{"compound": "ordered Ta0.6Nb0.4", "space_group": "R-3m", "method": "HISS", "near-Fermi-level density of states (DOS, window half-width ≈ 0.2 eV) [states/eV per atom]": 0.951}